Computed values

Q: What does binary-encounter-Bethe (BEB) theory on Hartree-Fock orbitals with an ωB97M-V threshold give for gaseous Ti(OEt)2 (name: diethoxotitanium) (remark: not checked against measurements; Hartree-Fock's electronic state may differ from DFT's)?
A: The Maxwell-averaged electron ionisation rate coefficient ⟨σv⟩ at Te = 2 eV is 7.3e-16 m³/s, the Maxwell-averaged electron ionisation rate coefficient ⟨σv⟩ at Te = 3 eV is 4.1e-15 m³/s, the Maxwell-averaged electron ionisation rate coefficient ⟨σv⟩ at Te = 5 eV is 2.3e-14 m³/s and the Maxwell-averaged electron ionisation rate coefficient ⟨σv⟩ at Te = 10 eV is 1.2e-13 m³/s.

Task: estimate the HSE06 on r2SCAN+rVV10 geometries result for TiO2 (rutile phase, 8-f.u. supercell, 1 Ti replaced with Si) ((110) film at +2% biaxial strain, space group C2) (remark: not checked against measurements; for one orientation of the dopants).
Answer: calculated bandgap 3.42 eV

Q: What does transition-state theory with Eckart tunneling on PW6B95-D3(BJ)//ωB97X-D3(BJ) give for the reaction ZrCl4(g) + SiH2Cl2(g) → Zr(SiHCl2)Cl3(g) + HCl(g) (remark: not checked against measurements)?
A: The log10 of the high-pressure-limit rate constant (cm³ molecule⁻¹ s⁻¹) at 100 °C is -39.4, the log10 of the high-pressure-limit rate constant (cm³ molecule⁻¹ s⁻¹) at 200 °C is -34.1, the log10 of the high-pressure-limit rate constant (cm³ molecule⁻¹ s⁻¹) at 300 °C is -30.6 and the log10 of the high-pressure-limit rate constant (cm³ molecule⁻¹ s⁻¹) at 400 °C is -28.1.

Task: estimate the DFT-PBEsol result for tetragonal (P42/nmc) ZrO2 with Gd on 12.5% of the cation sites and compensating vacancies on 3.12% of the O sites (stress-free, one quasi-random Zr28Gd4O62 cell) (remark: the same calculation in r2SCAN+rVV10 missed its lab check; a more distorted form of the stress-free polar phase is lower).
Answer: energy difference from the polar Pca2_1 phase, E − E(Pca2_1) -50.0 meV per formula unit

Q: What does HSE06 on r2SCAN geometries give for an O atom (bonded to 2 In and 2 Zn; 3.45 Å from the defect) at interstitial H (charge +1; as a hydroxyl; nearest metals Ga at 2.4 Å, Zn at 2.6 Å, In at 2.6 Å, Ga at 3.1 Å and Ga at 3.5 Å) in amorphous 1:1:4 indium-gallium-zinc oxide (remark: such values missed their lab check; a learned potential made the glass)?
A: The ¹⁷O quadrupole coupling constant (C_Q) is 2.87 MHz.

Task: estimate the RPBE on r2SCAN geometries result for V replacing W at a stacking fault with (110) fault plane in WSi2 [No. 139] (with a shift of 1/4[1-11]) (remark: not checked against measurements).
Answer: ΔE_seg (site adjacent to the fault plane, nearest position, negative = segregation favored) -0.187 eV

Task: estimate the DFT (r2SCAN) result for antisite nitrogen on the silicon sublattice in β-Si3N4 [No. 176] (charge 0, C1 symmetry, atom: the defect's N, with 3 N as neighbours) (remark: further local modes may be missing).
Answer: on-site force constant along the stiffest axis (all other atoms fixed) 29.2 eV/Å², middle eigenvalue of the on-site force-constant matrix with all other atoms held fixed 26.9 eV/Å² and on-site IFC (softest axis, other atoms fixed) 12.8 eV/Å²

Q: What does rev-vdW-DF2 give for the reaction dmpd* → CH3C(CH)CHC(CH2)CH3* + H* on Ru(0001) (dmpd: 2,4-dimethylpentadienyl) (remark: not checked against measurements)?
A: The ΔrE for separately adsorbed species is -0.44 eV.